Li3Bi2PuS6 (space group C2/m) by r2SCAN shifted to the HSE06 gap → long-wavelength index of refraction 2.58, high-frequency dielectric constant 6.65, n at 589 nm 2.71, long-wavelength Δn 0.112, optical anisotropy Δn (589 nm) 0.133, direct absorption onset at α = 1 μm⁻¹ 3.48 eV
C12H24N2O6S2V (space group P1) by r2SCAN+rVV10 shifted to the HSE06 gap → long-wavelength index of refraction 1.66, high-frequency dielectric constant 2.76, n at 589 nm 1.68, long-wavelength Δn 0.107, optical anisotropy Δn (589 nm) 0.114, ν<sub>d</sub> 52
tetragonal Ba<sub>2</sub>NiN<sub>2</sub> (space group I4/mmm, no. 139) by r2SCAN shifted to the HSE06 gap → long-wavelength index of refraction 2.59, high-frequency dielectric constant 6.69, n at 589 nm 3.20, long-wavelength Δn 0.390, optical anisotropy Δn (589 nm) 0.376, direct absorption onset at α = 1 μm⁻¹ 2.07 eV
TlNiMo2O8 (space group P-3m1) by r2SCAN+U shifted to the HSE06 gap → long-wavelength index of refraction 2.30, high-frequency dielectric constant 5.28, n at 589 nm 2.48, long-wavelength Δn 0.138, optical anisotropy Δn (589 nm) 0.305, direct absorption onset at α = 1 μm⁻¹ 1.16 eV
monoclinic BaTcO<sub>4</sub>Br (space group C2/m, no. 12) by r2SCAN+rVV10 shifted to the HSE06 gap → long-wavelength index of refraction 1.93, high-frequency dielectric constant 3.72, n at 589 nm 2.05, long-wavelength Δn 0.088, optical anisotropy Δn (589 nm) 0.099, direct absorption onset at α = 1 μm⁻¹ 2.31 eV
monoclinic FrCu<sub>2</sub>BrCl<sub>2</sub> (space group P2<sub>1</sub>/m, no. 11) by r2SCAN+rVV10 shifted to the HSE06 gap → long-wavelength index of refraction 1.88, high-frequency dielectric constant 3.52, n at 589 nm 1.92, long-wavelength Δn 0.049, optical anisotropy Δn (589 nm) 0.053, ν<sub>d</sub> 29
orthorhombic BaGdCuTe<sub>3</sub> (space group Cmcm, no. 63) by r2SCAN+rVV10 shifted to the HSE06 gap → long-wavelength index of refraction 2.85, high-frequency dielectric constant 8.15, n at 589 nm 3.27, long-wavelength Δn 0.103, optical anisotropy Δn (589 nm) 0.279, direct absorption onset at α = 1 μm⁻¹ 1.68 eV
orthorhombic La<sub>3</sub>ReO<sub>8</sub> (space group Cmcm, no. 63) by r2SCAN shifted to the HSE06 gap → long-wavelength index of refraction 2.29, high-frequency dielectric constant 5.25, n at 589 nm 2.41, long-wavelength Δn 0.031, optical anisotropy Δn (589 nm) 0.047, ν<sub>d</sub> 13